Computed values

r2SCAN with independent particles and HSE06's gap, at 420 nm predicts that B-type Y2O3 (gap: HSE06, wavelength: 420, thickness: 500) has a refractive index at 420 nm (for photon energies below the direct gap) of 2.01 and a birefringence at 420 nm (if below the direct band gap) of 0.044.